Computed values

With MACE-MPA-0 (machine-learned potential), we obtain for MgZnSc4O8 (F-43m) an enthalpy of formation of -3.2 eV/atom.